formula	case	functional	remark	result
bare Cu(111)	reaction CoCp(CO)2 → Co(C5H5)(CO)* + CO* (CoCp(CO)2 = dicarbonyl(cyclopentadienyl)cobalt) at a full inhibitor layer of acetic acid (bound by AcOH → C2H3O2* + ½ H2; 6.7 per nm²), less one molecule per cell,, 1.48 nm² cell, gas at 10 Pa	transition-state theory on optB88-vdW//r2SCAN+rVV10	not checked against measurements; the inhibitors move aside, over an unknown barrier; with estimated vibrations	log10(k/s⁻¹) from the adsorbed state at 250 °C -5.4
α-cristobalite SiO2(101) slab terminated by single silanols at a coverage of 4.9 nm⁻²	reaction O-H* + Ru(tmm)(CO)3 → O-Ru(CO)3(tmm·H)* (Ru(tmm)(CO)3 = tricarbonyl(trimethylenemethane)ruthenium), 1.63 nm² cell	ωB97M-V//r2SCAN+rVV10	not checked against measurements	energy change of reaction from isolated reactants to adsorbed products -0.75 eV
β-Si3N4(0001) with 6.0 OH and 6.0 NH per nm², carrying the product of O-H* + Mo(C6H6)2 → O-Mo(C6H6)(C6H6·H)*	reaction Mo(C6H6)(C6H6·H)* + H2 → Mo(C6H6·H)(H2)* + C6H6 (with the co-reactant's H-H bond parted), 1.50 nm² cell	r2SCAN+rVV10	not checked against measurements; a lower path may exist; a structure isn't fully relaxed; its electronic state is in doubt; the saddle may be that of another motion; the slab has a lower form	surface reaction barrier starting from the adsorbed state 0.91 eV; transition-state energy relative to the separated reactants 0.83 eV
bare Co(0001)	MoCl5 adsorbed on a full inhibitor layer of butylphosphonic acid (bound by BuPO3H2 → PC4H10O3* + ½ H2; 5.4 per nm²), less one molecule per cell,, 1.47 nm² cell	transition-state theory on rev-vdW-DF2//r2SCAN+rVV10	not checked against measurements; each molecule is taken to wait as the bound ion; it binds more strongly between the inhibitors; the adsorbed precursor is ionized, so this holds only at about one per cell; with estimated vibrations	molecular desorption activation energy from the local Arrhenius slope at 400 °C 1.04 eV; 250 °C rate constant for desorption as the intact molecule, as log10(k/s⁻¹) 6.8; 400 °C rate constant for desorption as the intact molecule, as log10(k/s⁻¹) 9.1; 550 °C rate constant for desorption as the intact molecule, as log10(k/s⁻¹) 10.5
a-HfO2 slab with 6.7 surface OH per nm²	reaction O-H* + HfCl4 → O-HfCl3* + HCl at a full inhibitor layer of benzoic acid (bound by PhCOOH + OH* → C7H5O2* + H2O; 5.0 per nm²), less one molecule per cell,, 1.19 nm² cell	optB88-vdW//r2SCAN+rVV10	not checked against measurements; a surface atom is drawn up, over an unknown barrier; one patch of a glass that a learned potential made; the inhibitors move aside, over an unknown barrier	reaction energy from the separated reactants to the separated products 0.32 eV
clean TiN (100) facet	(cyclopentadienyl)tris(dimethylamido)zirconium adsorbed on a full inhibitor layer of butanethiol (bound by BuSH → C4H9S* + ½ H2; 5.6 per nm²), 1.78 nm² cell	rev-vdW-DF2//r2SCAN+rVV10	not checked against measurements; the reference layer relaxed to a lower form	non-dissociative adsorption energy (negative if bound) -0.48 eV
disordered RuO2 layer on Ru(0001), with 3.8 OH per nm² (a model of ruthenium's native oxide), carrying the product of MoCl5 → MoCl4* + Cl*	reaction MoCl4* + H2 → MoHCl3* + HCl, 1.57 nm² cell, gas at 10 Pa	transition-state theory on rev-vdW-DF2//r2SCAN+rVV10	not checked against measurements; a lower path may exist; a structure isn't fully relaxed; its electronic state is in doubt; one patch of a glass that a learned potential made; the precursor's own reaction is doubtful	Arrhenius activation energy at 250 °C, relative to the adsorbed state 1.09 eV; log10(k/s⁻¹) from the adsorbed state at 250 °C 0.1; log10(k_rev/s⁻¹) at 250 °C 10.1; log10 of the reaction probability at 250 °C -14.0
bare (0001) face of ruthenium	reaction [C2H4S2]H* + Hf(NMe2)4 → [C2H4S2]Hf(NMe2)3* + HNMe2 (Hf(NMe2)4 = tetrakis(dimethylamido)hafnium) at a full inhibitor layer of 1,2-ethanedithiol (bound by ethanedithiol → C2H5S2* + ½ H2; 3.2 per nm²), 1.57 nm² cell	r2SCAN+rVV10	-	partial charge of the reacting Hf atom at the transition state from Bader analysis 2.40 e
amorphous Al2O3 slab terminated by 7.2 F per nm²	methoxo(methyl)bis(methylcyclopentadienyl)hafnium adsorbed, 2.22 nm² cell	rev-vdW-DF2//r2SCAN+rVV10	not checked against measurements; one patch of a glass that a learned potential made; the slab has a lower form	non-dissociative adsorption energy (negative if bound) -1.99 eV
bare (110) face of tungsten	reaction Ta(NtBu)(NMe2)3 → C10H26N4Ta* + H* (by C-H scission; Ta(NtBu)(NMe2)3 = (tert-butylimido)tris(dimethylamido)tantalum) at a full inhibitor layer of aniline (bound by aniline → C6H6N* + ½ H2; 2.7 per nm²), 1.48 nm² cell, gas at 10 Pa	transition-state theory on rev-vdW-DF2//r2SCAN+rVV10	not checked against measurements; a product has no bond to the surface, and might desorb; an unconfirmed saddle; the inhibitors move aside, over an unknown barrier; with estimated vibrations	log10(k_rev/s⁻¹) at 250 °C 8.7
OH-covered wurtzite CoO(0001) (5.7 bridging OH/nm²) as a model for the native oxide on Co	reaction Ru(tmm)(CO)3 → Ru(tmm)(CO)2* + CO (Ru(tmm)(CO)3 = tricarbonyl(trimethylenemethane)ruthenium) at a full inhibitor layer of aniline (bound by aniline + OH* → C6H6N* + H2O; 3.6 per nm²), less one molecule per cell,, 1.40 nm² cell, gas at 10 Pa	transition-state theory on rev-vdW-DF2//r2SCAN+rVV10	not checked against measurements; from a constrained structure, not a true saddle; other bonds change too; this method nearly closes the oxide's gap; with estimated vibrations	log₁₀ of the net reaction rate per surface site (s⁻¹) at 150 °C, side reactions ignored -8.6; log₁₀ of the net reaction rate per surface site (s⁻¹) at 250 °C, side reactions ignored -7.0; log₁₀ of the net reaction rate per surface site (s⁻¹) at 350 °C, side reactions ignored -6.0
hydroxylated w-ZnO(0001) with 5.6 bridging OH nm⁻²	tetrakis(dimethylamido)hafnium adsorbed on a full inhibitor layer of aniline (bound by aniline + OH* → C6H6N* + H2O; 4.9 per nm²), less one molecule per cell,, 1.44 nm² cell	optB88-vdW//r2SCAN+rVV10	not checked against measurements; the polar slab has an unscreened field	non-dissociative adsorption energy (negative if bound) -0.92 eV